PBEsol gives ZnCsAs in C2/m a Hill shear modulus of 10.75 GPa, an aggregate Young's modulus Y (VRH) of 27.59 GPa, a VRH Poisson's ratio of 0.284, an isotropic aggregate V_P of 2.730 km s⁻¹ and a transverse wave speed c_T in a polycrystalline solid of 1.500 km s⁻¹.

HSE06 predicts that phosphorus substituting for tellurium (site 3 of 3) in MoZrSeTe₃ in P3m1 (1 in 12) (remark: doubtful: it includes the strain energy of another functional's geometry) has a substitutional energy of 1.33 eV.

PBEsol gives a (11-20) slab of SnMnTl₂Cl₆ in R-3 (3.7 Å film) (remark: not the ground state) an ionisation energy of 5.02 eV.

PBEsol predicts that a (100) slab of Nb₄SiBi₂ in I4/mcm (10.5 Å film) has a work function Φ of 4.27 eV.

N12 gives sodium substituting for lithium (site 2 of 2) in wurtz-kesterite SnCoLi₂S₄ (1 in 8) a net magnetic moment of the simulation cell (spin only) of 12 μ_B and a maximum local spin moment of 2.193 μ_B.

TASK gives a neutral H interstitial in Co6ZrSi4 in P-6m2 (33-atom cell) a mean density of states in a window of roughly ±0.4 eV centred on E_F of 0.568 states/eV per atom.

HSE06 predicts that PtNi2 in I41/amd has a mean density of states in a window of roughly ±0.4 eV centred on E_F of 0.367 states/eV per atom, a spin polarization near E_F of -54.64 % and a maximum local spin moment of 1.132 μ_B.

HSE06 predicts that a (110) slab of Ni₂Co₅Mn₃ in P4/mmm (3.4 Å film) (remark: not the ground state) has a calculated E_g of 0.00 eV.

HSE06 predicts that NiPdCo₆ in P3m1 (remark: doubtful: the run may have ended in a false, metastable or unconverged electronic or spin state) has a total magnetic moment per atom of 1.56 μB/atom.

PET-OMAD-S (machine-learned potential) gives the (110) surface of YScAuAg in P4mm (4.9 Å film) an E_surf of 1.00 J/m².

HSE06 gives a (10-10) slab of Ga₆P₅As in P31m (5.8 Å film) an ionisation energy of 6.04 eV.

HSE12s predicts that a (001) slab of rock-salt PbPo (16.4 Å film) has a conduction band minimum below the vacuum level of 4.01 eV.

PBEsol+D3 gives barium substituting for cesium in Cs₂Sb₂Al₂O₇ in P-3m1 (1 in 6) (remark: doubtful: it includes the strain energy of another functional's geometry) a substitutional energy of -0.77 eV.

HSE06 predicts that Zn₃CdSTe₃ in Amm2 has a formation energy per atom of -0.65 eV atom⁻¹.

PET-OMAD-S (machine-learned potential) predicts that phosphorus substituting for sulfur in HgAgSBr in Pmma (1 in 8) (remark: doubtful: it relaxed to a cell whose proportions differ from the given one's by over 8%) has a substitutional energy of 0.94 eV.

r2SCAN gives a neutral bismuth vacancy in BiInSc₄N₂ in P-6m2 (32-atom cell) an average outward relaxation of the first-neighbor shell around the defect of -0.006 Å and a displacement d_max of the most displaced host atom of 0.479 Å.